| formula | system | method | remark | result |
|---|---|---|---|---|
| reaction CH₂CCH* + O* → CHCCH* + OH* on the Mo(321) surface | - | harmonic transition-state theory on r2SCAN+rVV10//rev-vdW-DF2 | the same calculation in rev-vdW-DF2 missed its lab check on barriers | log10 of the forward rate coefficient in s⁻¹ per surface site at 200 °C, for unit coverages of the reactants -3.3; log10 of the forward rate coefficient in s⁻¹ per surface site at 300 °C, for unit coverages of the reactants -0.4; log10 of the forward rate coefficient in s⁻¹ per surface site at 400 °C, for unit coverages of the reactants 1.6; log10(k_rev/s⁻¹) at 300 °C, per site at unit coverages 2.0 |
| CHOH* → COH* + H* on Ru(0001) | - | harmonic transition-state theory on r2SCAN+rVV10//rev-vdW-DF2 | the same calculation in rev-vdW-DF2 missed its lab check on barriers; the saddle is mainly another motion than the bond's breaking | decadic logarithm of the forward rate coefficient in s⁻¹ at 200 °C 12.1; decadic logarithm of the forward rate coefficient in s⁻¹ at 300 °C 12.3; decadic logarithm of the forward rate coefficient in s⁻¹ at 400 °C 12.4; log10(k_rev/s⁻¹) at 300 °C, per site at unit coverages 1.8 |
| reaction Rh(C2H4)2(Cp)* → Rh(C2H4)(Cp)* + C2H4* on Rh(111) precovered with 3.8 NH per nm² | 1.57 nm² cell | harmonic transition-state theory on rev-vdW-DF2 | this method missed its lab check on clean surfaces' barriers; only an estimate, as no saddle converged; may be too fast, as any rise to the separated fragments isn't counted | decadic logarithm of the forward rate coefficient in s⁻¹ at 200 °C 3.4; decadic logarithm of the forward rate coefficient in s⁻¹ at 300 °C 5.5; decadic logarithm of the forward rate coefficient in s⁻¹ at 400 °C 6.9 |